Simulation summary

Task: estimate the r2SCAN+rVV10 result for NaTiCl₄ (Cmcm).
Answer: E_form -1.96 eV/atom

Q: What does DFT-LDA give for In₂HfI₆ (P3̄1m)?
A: The E_form is -0.60 eV/atom.

Task: estimate the PBE0 result for LiBC₂O₆ (C2).
Answer: E_form -1.81 eV/atom

Task: estimate the GGA-PBE result for LiAlSi2N4 (Cmc21).
Answer: E_form -1.13 eV/atom

Task: estimate the r2SCAN+U result for Sr₂TaVO₆ (C2/m).
Answer: E_form -3.25 eV/atom

Task: estimate the r2SCAN meta-GGA result for CrAl8 (P63/mcm).
Answer: E_form -0.04 eV/atom

Task: estimate the r2SCAN+rVV10 result for RbAs₄O₆I (P6/mmm).
Answer: E_form -1.41 eV/atom

Task: estimate the r2SCAN+rVV10 result for NiBrCl₂ (P1̄).
Answer: E_form -0.79 eV/atom

Task: estimate the r2SCAN meta-GGA result for LiInSn2 (P42/ncm).
Answer: E_form -0.13 eV/atom

Task: estimate the GGA-PBE result for LiIr (Fd3̄m).
Answer: E_form -0.12 eV/atom

Q: What does r2SCAN meta-GGA give for ThPt₂Ge₂ (P2₁/c) (non-spin-polarized)?
A: The E_form is -1.00 eV/atom.

Q: What does r2SCAN meta-GGA give for rock-salt AgBr (Fm3̄m)?
A: The E_form is -0.46 eV/atom.
When AgBr (Fm-3m) is measured, the formation enthalpy is -23.78 kcal/mol (298.15 K).

Task: estimate the r2SCAN+rVV10 result for LiBO2 (Iba2) (no spin).
Answer: E_form -2.55 eV/atom
In the lab, LiBO2 (P21/c) shows a formation enthalpy of -1032.2 kJ/mol (298.15 K).

Task: estimate the r2SCAN meta-GGA result for RbXeF₅ (Imm2).
Answer: E_form -1.34 eV/atom

Task: estimate the r2SCAN+U result for Ba₄Fe₄O₁₁ (Cmmm).
Answer: E_form -2.26 eV/atom

Task: estimate the r2SCAN meta-GGA result for CuNi₄O₈ (Cm).
Answer: E_form -0.94 eV/atom